First-principles data

Crystal; Symmetry; System; Functional; Remark; Result
4H-SiC; P63mc; As on Si's site next to a vacancy of Si, 4H polytype, charge -1, spin 1, on the quasi-cubic site of Si and the quasi-cubic site of Si, about C1 symmetry, nucleus: As with 4 C at 1.82 to 1.95 Å, part of the defect, 4.88 Å from the atom with the most spin; DD-PBE0 on HSE06 geometries; -; "⁷⁵As nuclear quadrupole coupling constant -80.8 MHz; N↑ − N↓ in the atom's Voronoi cell 0.002 electrons"
monoclinic HfO2; -; carbon interstitial defect (C_i), M_tot = 0 μ_B at q = 0, M_tot = 1 μ_B at q = -1, metastable state at q = -1; r2SCAN; "a lower electronic state was found; one charge is never the lowest (negative U); from an extrapolated curve; such barriers missed their lab check, and real ones can be far lower"; "classical activation energy for electron capture at charge 0, from the CC diagram 0.07 eV; nonradiative electron capture barrier in the Marcus approximation, charge state 0 before capture 0.08 eV"
Pca2₁ Hf0.5Zr0.5O2 with Al on 3.12% and Ta on 3.12% of the cation sites; -; no applied stress, one quasirandom Hf15Zr15AlTaO64 supercell, single-domain homogeneous reversal, Pbcm-mediated, O crossing from one side of the cation planes to the other; HSE06 on r²SCAN+rVV10 geometries; not checked against measurements; switching barrier E_b 178.6 meV per formula unit
Hf(CH3NCH2)(ads) on HfN(100) with Hf/N termination; -; -; rev-vdW-DF2; "this method missed its lab check; the program warned about an electronic state"; formation energy referenced to solid Hf and gas-phase CH4, NH3 and H2 2.20 eV
an isolated pair of neutral Ni and Rh atoms; -; lowest electronic state found, relative to the separate atoms; scalar-relativistic PBE0; not checked against measurements; "V(r = 0.7 Å) 557.9 eV; V(r = 0.8 Å) 319.4 eV; V(r = 0.9 Å) 190.6 eV; V(r = 1 Å) 116.1 eV; V(r = 1.1 Å) 70.91 eV; V(r = 1.2 Å) 42.99 eV"
gas-phase reaction TeH(OtBu) → Te + tBuOH; -; -; transition-state theory on ωB97M(2)//PBE0-D3(BJ); "not checked against measurements; the products need a change of spin"; "log10 of the high-pressure-limit rate constant in s⁻¹ at 200 °C -4.5; log10 of the high-pressure-limit rate constant in s⁻¹ at 300 °C -1.5; log10 of the high-pressure-limit rate constant in s⁻¹ at 400 °C 0.7"
densified SiO2 glass; -; one triplet O2 molecule, permeation bottleneck of one glass cell, within a ring comprising 8 silicon and 8 oxygen atoms, nearest atom of the undisturbed matrix 1.65 Å from the centre, shortest contact 2.43 Å, O to O; r²SCAN+rVV10; "the glass is a bond-switching model; the search can miss sites where the gas takes an electron or reacts"; "site-to-site jump distance across the barrier 8.7 Å; largest net host-atom displacement for the hop across the barrier 0.3 Å; single-hop migration barrier from the shallower site (coarser settings) 1.16 eV; saddle-point energy of that single hop relative to its lower-energy endpoint (lower-precision settings) 1.51 eV"
zincite (OZn); -; substitutional nickel on the zinc site (Ni_Zn), 1 × 10^20 defects per cm^3, each with charge +1 and 3 unpaired electrons, no phonon scattering by free carriers; PBEsol (partly with r²SCAN force constants) + T-matrix and Boltzmann transport; "the same calculation in r2SCAN missed its lab check on dopants that give free carriers; the defect's scattering is probably a little low; leaves out scattering by the defect's spin or reorientation"; "avg. phonon-defect scattering rate (ΔIFC only, f = 1.5 THz) 0.31 ns⁻¹; avg. phonon-defect scattering rate (ΔIFC only, f = 2 THz) 0.98 ns⁻¹; avg. phonon-defect scattering rate (ΔIFC only, f = 3 THz) 11 ns⁻¹; avg. phonon-defect scattering rate (ΔIFC only, f = 4 THz) 13 ns⁻¹"
AlLi; Fd-3m, cubic; atomic site-swapping disorder, S_LRO = 0.00, versus 1 for the ordered crystal and 0 for random site occupancy; r²SCAN on PBEsol geometries; a cell changed shape, which a film might not allow; "estimated relative weight of Li states in the Fermi-level PDOS 38 %; estimated relative weight of Al states in the Fermi-level PDOS 62 %"
MFM capacitor at 0 V (ferroelectric: tetragonal P4mm PbTiO3 (001), both electrodes: Pt (001)); -; 17 cation planes thick, ending in PbO, fcc Pt strained to fit the film, abrupt single-domain model, with La in place of all the outermost cations at its top interface, polarized toward the top interface, planes counted from the interface that the polarization points away from; r²SCAN+rVV10; not checked against measurements; "average atoms-in-molecules (AIM) charge per cation in cation layer 13 1.44 e; average atoms-in-molecules (AIM) charge per cation in cation layer 14 2.31 e; average atoms-in-molecules (AIM) charge per cation in cation layer 15 1.43 e; average atoms-in-molecules (AIM) charge per cation in cation layer 16 2.28 e; average atoms-in-molecules (AIM) charge per cation in cation layer 17 1.90 e"
gas-phase protolysis Pt(CH3)3Cp + HCl → Pt(CH3)2CpCl + CH4; -; -; PBE0-D3(BJ)//ωB97X-D3(BJ); the same calculation in ωB97M-V missed its lab check on transition metals' reaction enthalpies; 298 K reaction enthalpy -71.7 kJ mol⁻¹
Ir-on-Al point defect in the 52.2° asymmetric (3 -4 0)//(2 -11 10) Σ75 grain boundary of IrAl (CsCl structure); -; antisite coverage 1.49 atoms/nm², most stable arrangement identified; LAK + Landauer transport; "the same calculation in r2SCAN missed its lab check on pure metals' clean boundaries; includes any change in the boundary's own structure; a lower structure may exist; may not be converged"; increase in resistance-area product over the clean boundary -0.84 fΩ m²
gaseous [VBr4]2; -; -; ωB97M-V//PBE0-D3(BJ); a ground state's spin is unsure; E(BS singlet) − E(triplet) 0.1 kJ mol⁻¹
decomposition of gaseous CH3I⁻ (loosely associated fragments) into neutral CH2I and the H⁻ anion; -; -; ωB97M-V//ωB97X-D3(BJ); not checked against measurements; energy change on dissociation at 0 K 4.25 eV
reaction of F⁻ with the Ge(GeH3)3–H cluster model of Ge that breaks the Ge–H bond in water; -; extra explicit H2O: 3, etchant: 1 mol/L, pathway: direct, no adduct; LC-ωPBE-D3(BJ)/SMD//B3LYP-D4; "this method missed its lab check; the change with temperature is unreliable; ωB97M-V's barriers for Ge and SiGe are far above those from measured etch rates"; log10 of the pseudo-first-order Eyring rate constant per bond in s⁻¹ at 80 °C and 1 mol/L etchant -15.8
am-InGaZnO4; -; "Ga atom (bonded to 4 O and 1 H; to 4 O without the defect; 1.86 Å from the defect) at an O vacancy holding one H (charge +1; as H on metal; the missing O was bonded to 1 Ga and 2 Zn; nearest metals Zn at 1.9 Å, Zn at 2.1 Å, Ga at 2.1 Å, Zn at 2.8 Å and In at 3.3 Å)"; r2SCAN; "not checked against measurements; a learned potential made the glass; includes a lasting rearrangement of the glass; without the cell's charged background, about 0.2 eV higher per unit of positive charge; with the core hole its sign may differ"; "initial-state ΔBE(Ga 1s) vs. the Ga mean in the defect-free film 0.20 eV; initial-state contribution to the Ga 1s binding energy shift, referenced to the same atom with no defect present 0.34 eV"